Calculated properties

Ge2Si (P-3m1, No. 164), (10-10) face, H-passivated thin film, t = 13.7 Å; hybrid DFT (HSE06); calculated band gap: 1.43 eV
Pt2ZrS2Se4 (Cm, No. 8), two-dimensional crystal, thickness 1 layer; PET-MAD-S 1.6+D3(BJ) (machine-learned potential); energy of formation: -0.76 eV per atom
InAl2BAs4 (R3m), (11-20) surface, 9.8 Å film; DFT-PBEsol; surface energy: 0.45 J/m²
barium copper cobalt fluoride (BaCuCoF6) (C2, No. 5), (100) face, t_film = 5.6 Å; hybrid DFT (HSE06); largest spin moment on one atom: 2.741 μB
Mn-Fe-Pt-Ni compound MnFe2Pt2Ni (P4/mmm, No. 123); DFT-PBEsol (remark: not the ground state); net moment: 1.77 μB per atom
BaHSI (P6_3mc, No. 186), point defect Ca_Ba, sublattice concentration 1/8; DFT (r2SCAN); calculated widest gap near the Fermi level: 4.012 eV; calculated gap between filled and empty levels: 4.012 eV
Ca2RhIn3 (P63/mmc), (10-10) surface, 5.1 Å film; DFT (r2SCAN); work function: 3.09 eV
zircon-type CrLuO4, (110) face, t_film = 4.9 Å; DFT-PBEsol; surface energy: 0.79 J/m²